Simulation summary

When vacancy-mediated migration of Cd in Si2 W1 (I4/mmm) (substitutional on the Si site, paired with a Si vacancy, chemical potentials limited by the elemental phases or spontaneous vacancy formation, competing compounds neglected) is calculated with r2SCAN meta-GGA (remark: this method missed its lab check; may not be converged with the cell's size; diffusion in real samples may be far faster), the activation energy of diffusion with equilibrium vacancies, W-rich is 2.50 eV and the activation energy of diffusion with equilibrium vacancies, Si-rich is 2.97 eV. We ran r2SCAN+rVV10 on the etch step (*Si)(*SiH)2SiI + HI(g) → (*Si)(*SiH)SiI2 + *SiH2 (HI breaking the Si-Si chain bond) on H-Si(110) surface with each top Si atom singly terminated (in-plane cell area of 1.25 nm²) (remark: not checked against measurements) and found that its reactant adsorption energy (negative if bound) is -0.21 eV, its reaction energy from separated reactants to product is 1.71 eV and its product energy relative to the separated reactants at the best site found is 1.53 eV.